Simulation summary

- monoclinic HfO2 (space group P21/c), Ni on Hf's site, charge +1, spin 1/2, about C1 symmetry, nucleus: O with 1 Ni at 1.85 Å and 2 Hf at 2.10 to 2.14 Å, 2.55 Å from the atom with the most spin: r²SCAN on HSE06 geometries (remark: a lower, rearranged state exists; the ground state is unsure) quadrupole coupling eQVzz/h of ¹⁷O -7.68 MHz, net spin on the atom (in its Voronoi cell) 0.048 electrons
- α-quartz SiO2 (space group P3221), interstitial B, charge +2, spin 1/2, about C1 symmetry, nucleus: O with 1 B at 1.48 Å and 2 Si at 1.77 to 1.79 Å, 1.48 Å from the atom with the most spin: r²SCAN on HSE06 geometries (remark: this charge is never the stable one) quadrupole coupling eQVzz/h of ¹⁷O 6.43 MHz, net spin on the atom (in its Voronoi cell) 0.036 electrons
- α-Al₂O₃, (v_O–v_O) defect complex, charge -1, spin 1/2, about Ci symmetry, nucleus: O with 4 Al at 1.85 to 2.01 Å, 3.2 Å from the atom with the most spin, mean of 2 alike: r²SCAN on HSE06 geometries quadrupole coupling eQVzz/h of ¹⁷O 2.34 MHz, net spin on the atom (in its Voronoi cell) 0.029 electrons
- monoclinic ZrO₂ (space group P2₁/c, monoclinic), Mg_Zr, charge -1, spin 1/2, about C1 symmetry, nucleus: O with 3 Zr at 2.05 to 2.20 Å, 2.71 Å from the atom with the most spin: PBEsol on HSE06 geometries (remark: this charge is never the stable one; the sign means little, as η is near 1) quadrupole coupling eQVzz/h of ¹⁷O -1.44 MHz
- InGaZnO4 (space group P2/m), vacancy of Ga next to a vacancy of O, Ga and Zn ordered in rows, charge 0, spin 1/2, on the O site with 2 Ga and 2 Zn at a mean 1.99 Å, about C1 symmetry, nucleus: O with 2 Ga at 1.88 to 2.17 Å and 2 Zn at 1.99 to 2.00 Å, 2.55 Å from the atom with the most spin: DD-PBE0 on HSE06 geometries (remark: the sign means little, as η is near 1) quadrupole coupling eQVzz/h of ¹⁷O -2.75 MHz